Computed values

crystal  space group  case  theory  atomic volume [Å³ per atom]
ScRh2NiB  P4/mmm  (110) biaxial strain, ε = -1.5%  MACE-MPA-0 (machine-learned potential)  13.1
MgIn2HfO6  R3  -  HSE06  12.1
InGa6As5Sb2  Imm2  -  PET-OMAD-S (machine-learned potential)  25.1
Al2Se5  C2/m  -  HSE06+D3(BJ)  23.3
K2Ca2BiAs  P4mm  +1.5% biaxial strain in the (001) plane  r2SCAN  37.6
YCu4Si2  I4/mmm  -  r2SCAN  13.9
iron monosilicide  Pm-3m  (111) biaxial strain, ε = +2%  WC  10.6
La2Sn2Te  R-3m  -  PET-OMat-S (machine-learned potential)  32.5
Cs2ClBr  P4/mmm  -  SCAN+rVV10  44.5
CsRb2Ir3S6  Cm  -  HSE06  21.5
Sn4SSe2Te  C2/m  -  PBEsol  26.7
ZrTa3C4  Cmmm  -  HSE03  11.4